According to transition-state theory on optB88-vdW//r2SCAN+rVV10, the reaction Hf(NMe2)4 → C8H23HfN4* + H* (by C-H scission; Hf(NMe2)4 = tetrakis(dimethylamido)hafnium) at a full inhibitor layer of (dimethylamino)trimethylsilane (bound by SiMe3(NMe2) + H* → SiC3H9* + C2H7N; 2.5 per nm²) on model Ru native oxide: disordered RuO$_2$ overlayer on Ru(0001), 3.8 OH per nm² (10 Pa gas pressure, 1.57 nm² cell) (remark: not checked against measurements; its electronic state is in doubt; one patch of a glass that a learned potential made; with estimated vibrations) has a log k (base 10, k in s⁻¹) for the surface reaction from the adsorbed state at 250 °C of -3.9.

At the r2SCAN level, CuPt$_7$ (No. 225) (remark: not checked against measurements) shows a percentage Pt s character of the projected density of states at the Fermi level of 3 %, a Pt p contribution to the projected density of states at the Fermi level of 1 %, a PDOS_Pt-d(E$_F$)/ΣPDOS(E$_F$) of 93 %, a percentage Cu s character of the projected density of states at the Fermi level of 1 % and a PDOS_Cu-d(E$_F$)/ΣPDOS(E$_F$) of 2 %.